At the r2SCAN+U, scaled to measurement level, ZnF2 (zinc fluoride) [I-42d, #122] shows a Mn²⁺ luminescence energy from r2SCAN+U of 2.14 eV.
At the r2SCAN+U, scaled to measurement level, TlMgCl3 (thallium magnesium chloride) [Pnma, #62] shows a Mn²⁺ luminescence energy from r2SCAN+U of 2.13 eV.
According to r2SCAN+U, scaled to measurement, Mg2SnO4 (magnesium orthostannate) [P4122, #91] has a Mn²⁺ luminescence energy from r2SCAN+U of 2.54 eV.
At the r2SCAN+U, scaled to measurement level, MgWO4·H2O [C2/c, #15] shows a Mn²⁺ luminescence energy from r2SCAN+U of 1.66 eV.
According to r2SCAN+U, scaled to measurement, LiZnVO4 [Pna21] has a Mn²⁺ luminescence energy from r2SCAN+U of 2.25 eV.
According to r2SCAN+U, scaled to measurement, CdSO4 (cadmium sulfate) [Cmcm, #63] has a Mn²⁺ luminescence energy from r2SCAN+U of 2.41 eV.
At the r2SCAN+U, scaled to measurement level, Al6Mg2CaO12 [P-6, #174] shows a Mn²⁺ luminescence energy from r2SCAN+U of 1.60 eV.
According to r2SCAN+U, scaled to measurement, ZnCaSrF6 [Cmc21, #36] has a Mn²⁺ luminescence energy from r2SCAN+U of 1.95 eV.